* α-cristobalite SiO2(101) with 4.9 single silanols per nm², RuO4 adsorbed, 1.63 nm² cell: r²SCAN+rVV10 change in surface dipole moment per simulation cell upon adsorption (positive when its positive end faces outward) 0.06 e Å, zero-point correction to the adsorption energy, ΔE_ZPE 0.02 eV, entropy change on adsorption (harmonic approximation, 250 °C, 1 bar) -136 J/(mol K)